Computed values

Compound  Symmetry  Case  Functional  Remark  Result
YInAl2O6  Pmn21  -  r2SCAN  -  calculated least direct gap 3.88 eV
Rb32ThTi7O32  P1  -  r2SCANh  -  formation energy -2.2 eV per atom
Co8(TeO4)(SO4)7  Cmm2  -  r2SCAN+U  -  net magnetic moment 0.0 μB per atom
Ni3Sn  P63/mmc  (0001) surface, slab: large  BEEF-vdW, on RPBE's structures  -  adsorption energy of H by BEEF-vdW -0.64 eV; adsorption energy of S by BEEF-vdW -1.71 eV; adsorption energy of H less that of S by BEEF-vdW 1.07 eV
RbBa3Sr4Ir4Ta4O24  P-43m  neutral O vacancy  r2SCAN  -  change of the net moment by a vacancy 1.14 μB
Cu7Mo3O15(ClO4)(OH)  P1  -  HSE06  -  calculated band gap 2.7 eV
MnFe2Sb2(PO4)5(SO4)  P1  -  r2SCAN+U  the magnetic order is undecided  largest atomic moment 4.31 μB; magnetisation 0.11 T; lead of parallel spins over the best other order -4 meV per magnetic atom
VO2  P4/nmm  -  r2SCAN  -  largest atomic moment 0.66 μB; magnetisation 0.00 T; lead of parallel spins over the best other order -43.1 meV per magnetic atom
SrSnAs  P4/nmm  -  r2SCAN+rVV10  -  net magnetic moment 0.0 μB per atom
Mg3Pt3Au2B  C2/m  (20-1) surface  r2SCAN  -  surface energy 1.1 J/m²
LiZr2N3  R3m  -  r2SCAN  -  volume 12 Å³ per atom
chalcopyrite ZnGeP2  -  (213) surface  r2SCAN+rVV10  -  surface energy 1.1 J/m²
BaBi2O6  P-31m  -  r2SCAN  -  shear modulus 32 GPa; Young's modulus 84 GPa
ThCoAlH2  P63/mmc  -  r2SCAN  -  shear modulus 44 GPa; Young's modulus 116 GPa
TlCaPb2SnV3O12  P-1  (011) surface  r2SCAN  -  surface energy 0.3 J/m²
Ta3Sn2C2  R-3m  -  r2SCAN  -  density 11.25 g/cm³; cohesive energy 6.83 eV/atom; states at Fermi level 0.30 per eV per atom
KCr15S24  P2  -  r2SCAN  -  volume 21 Å³ per atom
CsTh2Zr3N6  P-3m1  -  r2SCAN+rVV10  -  volume 15 Å³ per atom
Cd3TeSe2  I-4m2  (100) surface  r2SCAN+rVV10  -  surface energy 0.4 J/m²
KYZnTe3  Cmcm  (010) surface  r2SCAN+rVV10  -  surface energy 0.3 J/m²
Zn3Al4O9  C2/m  -  HSE06  -  volume 9 Å³ per atom
Li18Cd11Sn9SbHS39  P1  -  r2SCAN  -  energy above competing phases 24 meV/atom
Cu4Al3Te7  C2  -  r2SCAN  -  formation energy -0.4 eV per atom
Hg2Zn2Se3S  C2  -  r2SCAN+rVV10  -  density 6.77 g/cm³; energy above competing phases 41 meV/atom; cohesive energy 2.54 eV/atom